Calculated properties

compound, space group, theory, result, experiment
ZnAl₁₀O₁₆, "R3m, rhombohedral", DFT-r2SCAN, refractive index for light polarized perpendicular to the c axis 1.748; refractive index for polarisation parallel to the c-axis 1.733, -
Y3WO6(BO3), P63, DFT-r2SCAN, refractive index for light polarized perpendicular to the c axis 2.013; refractive index for polarisation parallel to the c-axis 2.041, -
CdZn₃Se₄, "P4̄m2, tetragonal", DFT-r2SCAN, refractive index for light polarized perpendicular to the c axis 2.537; refractive index for polarisation parallel to the c-axis 2.547, -
CuAu-ordered InAlAs₂, -, DFT-r2SCAN, refractive index for light polarized perpendicular to the c axis 3.129; refractive index for polarisation parallel to the c-axis 3.130, -
LiC₃O₃N₃H₃Cl, "R3m, rhombohedral", r2SCAN and r2SCAN+rVV10, refractive index for light polarized perpendicular to the c axis 1.691; refractive index for polarisation parallel to the c-axis 1.413, -
Y₂MgS₄, "Cmc2₁, orthorhombic", DFT-r2SCAN, refractive index for light polarized along the a axis 2.484; refractive index for light polarized along the b axis 2.409; refractive index for polarisation parallel to the c-axis 2.419, -
La3AsS6, Cmc21, r2SCAN and r2SCAN+rVV10, refractive index for light polarized along the a axis 2.459; refractive index for light polarized along the b axis 2.468; refractive index for polarisation parallel to the c-axis 2.498, -
Sr₄BiNTe, "I4mm, tetragonal", r2SCAN and r2SCAN+rVV10, refractive index for light polarized perpendicular to the c axis 2.722; refractive index for polarisation parallel to the c-axis 2.613, -
GeS, "Imm2, orthorhombic", r2SCAN and r2SCAN+rVV10, refractive index for light polarized along the a axis 2.950; refractive index for light polarized along the b axis 2.592; refractive index for polarisation parallel to the c-axis 2.961, "GeS (Pnma): refractive index = 3.48 (at 589 nm), refractive index = 3.267 (at 589 nm)"
C₆H₆CaCl₂N₂O, "Pc, monoclinic", r2SCAN and r2SCAN+rVV10, "refractive index n for polarisation along θ = 65° from z, φ = 0° from x 1.502; refractive index for light polarized along the b axis 1.663; refractive index n for polarisation along θ = 25° from z, φ = 180° from x 1.709", -
Ti₃TeO₈, "P1, triclinic", DFT-r2SCAN, "refractive index n for polarisation along θ = 78° from z, φ = −59° from x 1.777; refractive index n for polarisation along θ = 33° from z, φ = −168° from x 1.848; refractive index n for polarisation along θ = 60° from z, φ = 38° from x 1.998", -
Bi3GaO6, Cmc21, DFT-r2SCAN, refractive index for light polarized along the a axis 2.411; refractive index for light polarized along the b axis 2.336; refractive index for polarisation parallel to the c-axis 2.364, -